First-principles data

amorphous In-Ga oxide (In:Ga = 3:1), O atom (bonded to 2 In and 1 Ga; 1.89 Å from the defect) at interstitial H (charge +1; as a hydroxyl; nearest metals Ga at 2.5 Å, In at 2.5 Å, Ga at 2.7 Å, In at 2.7 Å and Ga at 3.0 Å) / r2SCAN (remark: such values missed their lab check; a learned potential made the glass; includes a lasting rearrangement of the glass) / ¹⁷O quadrupole coupling C_Q (eQV_zz/h) 4.41 MHz / electric-field-gradient (EFG) asymmetry η 0.59
CHF₃ on clean AlN(101̄0), non-dissociative adsorption, θ = 1.08 nm⁻² / rev-vdW-DF2//r2SCAN+rVV10 (remark: not checked against measurements) / adsorption energy, defined as E(adsorbate/surface) − E(surface) − E(free adsorbate) -0.61 eV
a-In-Zn-O (cation ratio In:Zn = 1:2), O atom (bonded to 1 In and 3 Zn at 1.98 to 2.18 Å), quenched structure 3, no defects / LAK on r2SCAN geometries (remark: such values missed their lab check; a learned potential made the glass) / ¹⁷O quadrupole coupling C_Q (eQV_zz/h) -2.06 MHz
NH(ad) → H(ad) + N(ad) on the Al-terminated D0₂₃ ZrAl₃(110) slab / r2SCAN+rVV10//rev-vdW-DF2 (remark: not checked against measurements) / energy of reaction with all species adsorbed separately 0.25 eV
bare Ge(001)-2×1 surface, reaction PH2C(CH3)3(g) → PH2* + C(CH3)3* (dissociative adsorption; the two halves go to the two atoms of one dimer) at whichever two nearby dimer atoms give the lowest path (bare Ge and bare Ge), 2.56 nm² slab cell / r2SCAN+rVV10 (remark: not checked against measurements) / E_ads of the unreacted molecule (negative = bound) -1.56 eV / ΔE_rxn from the separated reactants to the product -2.05 eV
HBr on fluorine-treated MgO(111), bridging F density 13.1 nm⁻², non-dissociative adsorption, θ = 1.09 nm⁻² / HSE06-D3//r2SCAN+rVV10 (remark: not checked against measurements) / adsorption energy, defined as E(adsorbate/surface) − E(surface) − E(free adsorbate) -0.22 eV
pristine (110) face of RuO₂, ordered monolayer of the thiol C12H26S (R-SH → RS* + H*, R = dodecyl, H* on a surface anion), grafting density 2.55 molecules/nm², 1 per simulation cell / rev-vdW-DF2 (remark: this kind of calculation missed its lab check; r2SCAN+rVV10's magnetism here may be an artefact; such tilts were far too large; without spin, though the layer may be magnetic) / angle between the chain axis and the surface normal 62 °
a-In-Ga-O (cation ratio In:Ga = 1:2), O atom (bonded to 3 Ga; 3.12 Å from the defect) at interstitial H (charge -1; as H on metal; nearest metals Ga at 1.6 Å, Ga at 2.2 Å, Ga at 2.6 Å, In at 2.8 Å and Ga at 3.1 Å) / r2SCAN (remark: not checked against measurements; a learned potential made the glass; usually not the lowest form at this charge; without the cell's charged background, about 0.2 eV higher per unit of positive charge; with the core hole its sign may differ) / initial-state O 1s core-level shift (CLS) from the mean O binding energy in the defect-free film 0.25 eV / initial-state O 1s core-level binding energy shift relative to the same atom in the defect-free structure 0.03 eV
CHCCH(CH)O* → CHCHO* + CHC* on Ir(100) / r2SCAN+rVV10//rev-vdW-DF2 (remark: not checked against measurements) / energy of reaction with all species adsorbed separately -0.88 eV
diffusion of the interstitial H along the coincidence interface of tetragonal MoSi2(110) with Si-terminated 3C-SiC(111), 4:9 supercell match, relative rotation 0.1°, with the strain (-2% and -2.3%) applied to SiC / PBEsol (remark: the same calculation in r2SCAN missed its lab check; an idealized interface) / energy barrier to migration along [1̄11] 1.10 eV / migration energy barrier for the in-plane direction perpendicular to [1̄11] 1.10 eV / lowest activation energy for migration along the boundary minus that in the bulk 0.68 eV / migration barrier in the easiest direction minus the bulk's, plus the segregation energy -0.49 eV
diffusion of the Cu vacancy along the coincidence interface of Al-terminated θ-CuAl2(001) with Ta-terminated WC-type TaN(0001), 3:15 supercell match, relative rotation 15°, with the strain (0.1% and -3.7%) applied to TaN / r2SCAN (remark: this method missed its lab check; an idealized interface) / segregation energy of the defect from the CuAl₂ lattice interior (negative = trapped at the boundary) -0.70 eV
HfSSe-on-ZrS₂ bilayer, AbC BcA stacked, with the HfSSe layer ordered S-Hf-Se upward, site order bottom to top, uppercase = anion, coherently strained layers / LDA (remark: not checked against measurements) / valence band edge Ev relative to the vacuum above the top surface -5.808 eV / CBM vs. vacuum (top surface) -5.655 eV
a-Ga-Zn-O (cation ratio Ga:Zn = 5:1), O atom (neighbours Ga at 1.83 Å (which has 4 O), Ga at 1.87 Å (5 O), Ga at 1.88 Å (4 O)), quenched structure 4, no defects / r2SCAN (remark: not checked against measurements; a learned potential made the glass) / initial-state O 1s core-level shift (CLS) from the mean O binding energy in the defect-free film 0.28 eV
a-Ga-Zn-O (cation ratio Ga:Zn = 1:5), Zn atom (bonded to 4 O; 3.96 Å from the defect) at an O vacancy (charge 0; the missing O was bonded to 1 Ga and 3 Zn; nearest metals Zn at 1.6 Å, Ga at 1.6 Å, Zn at 2.4 Å, Zn at 2.4 Å and Ga at 3.2 Å) / LAK on r2SCAN geometries (remark: such values missed their lab check; a learned potential made the glass) / C_Q(⁶⁷Zn) -13.4 MHz
single C atom on free-standing single-layer 1H-MoS₂ with a monovacancy in the upper S plane, translocation transition state / r2SCAN+rVV10 (remark: bonds of the sheet break open; new bonds form within the sheet) / highest harmonic normal-mode frequency of the guest with all host atoms fixed 805 cm-1 / frozen-sheet ν̃_harm of the 2nd highest guest mode 598 cm-1 / harmonic wavenumber ν̃ of the 3rd highest guest mode (rigid sheet) 394 cm-1
In-Ga-Zn oxide (amorphous, 3:2:1 metal atomic ratio), In atom (with a share of the trapped electrons; neighbours O at 2.05, 2.09 and 2.23 Å; nearest metal Ga at 2.62 Å; 2.1 Å from the defect) at an O vacancy holding one H (charge -1; as H on metal; the missing O was bonded to 2 In, 1 Ga and 1 Zn; nearest metals Ga at 2.1 Å, In at 2.1 Å, Zn at 2.5 Å, In at 2.5 Å and In at 3.6 Å) / HSE06 on r2SCAN geometries (remark: such values missed their lab check, which had only other elements; a learned potential made the glass; metals trap two of the electrons, and in HSE06 such forms are almost never as stable as charge +1; includes a lasting rearrangement of the glass) / QCC C_Q for In-115 -442 MHz / electric-field-gradient (EFG) asymmetry η 0.68